First-principles data

With r2SCAN, we obtain for baghdadite (Ca3ZrSi2O9) a splitting of the top two valence bands of 0.00 eV.

Calculations on orthorhombic KGaOS (No. 26) with r2SCAN yield a splitting of the top two valence bands of 0.20 eV.

With r2SCAN, we obtain for CuScSnS3 (Cmcm) a splitting of the top two valence bands of 0.22 eV.

Calculations on trigonal Cs2KI3 (No. 164) with r²SCAN+rVV10 yield a splitting of the top two valence bands of 0.00 eV.

Calculations on monoclinic CsLiCdBr4 (No. 11) with r²SCAN+rVV10 yield a splitting of the top two valence bands of 0.14 eV.

With r2SCAN, we obtain for orthorhombic Y2(CN2)NBr (No. 65) a splitting of the top two valence bands of 0.45 eV.

With r²SCAN+rVV10, we obtain for Fr4Ca3Br10 (I4/mmm) a splitting of the top two valence bands of 0.00 eV.

With r²SCAN+rVV10, we obtain for SrAg2TeSe (P3m1) a splitting of the top two valence bands of 0.00 eV.

Calculations on triclinic monocalcium phosphate (No. 2) with r2SCAN yield a splitting of the top two valence bands of 0.21 eV.

With r²SCAN+rVV10, we obtain for orthorhombic Cs2AgCl3 (No. 62) a splitting of the top two valence bands of 0.00 eV.

With r²SCAN+rVV10, we obtain for Be2BrCl3 (Cm) a splitting of the top two valence bands of 0.38 eV.

With r²SCAN+rVV10, we obtain for monoclinic RbBaAsSe4 (No. 11) a splitting of the top two valence bands of 0.14 eV.

Calculations on monoclinic KHC5O4S2 (No. 14) with r²SCAN+rVV10 yield a splitting of the top two valence bands of 0.00 eV.

With r2SCAN, we obtain for cubic BaSrInNbO6 (No. 216) a splitting of the top two valence bands of 0.00 eV.

Calculations on hexagonal La3AgSiS7 (No. 173) with r2SCAN yield a splitting of the top two valence bands of 0.00 eV.

With r2SCAN, we obtain for monoclinic Mg5CdO6 (No. 12) a splitting of the top two valence bands of 0.39 eV.

Calculations on tetragonal Cs2AgMg2F7 (No. 139) with r2SCAN yield a splitting of the top two valence bands of 0.00 eV.

With r²SCAN+rVV10, we obtain for triclinic RbTeS3 (No. 2) a splitting of the top two valence bands of 0.13 eV.

With r2SCAN, we obtain for orthorhombic K4CaSi3O9 (No. 40) a splitting of the top two valence bands of 0.00 eV.

Calculations on K2TmYO4 (P2/m) with r2SCAN yield a splitting of the top two valence bands of 0.00 eV.

Calculations on spinel magnesium orthosilicate with r2SCAN yield a splitting of the top two valence bands of 0.00 eV.

With r2SCAN, we obtain for monoclinic Sr2OsO6 (No. 14) a splitting of the top two valence bands of 0.00 eV.

Calculations on trigonal K2NaH3 (No. 164) with r2SCAN yield a splitting of the top two valence bands of 0.08 eV.

Calculations on monoclinic PrEr3S6 (No. 11) with r2SCAN yield a splitting of the top two valence bands of 0.32 eV.